* MgSc₂Mn [P4/mmm], neutral carbon interstitial (Cᵢ), 32-atom cell: r²SCAN electronic DOS in a window of about ±0.4 eV centered on the Fermi energy 0.848 states/eV per atom, near-EF spin polarization -22.34 %, net spin magnetisation per cell 15.58 μB, largest local spin magnetic moment μ_spin 3.061 μB
* SrAsH [P2₁/m], (110) face, 9.5 Å film: HSE06 valence band maximum below the vacuum level 4.00 eV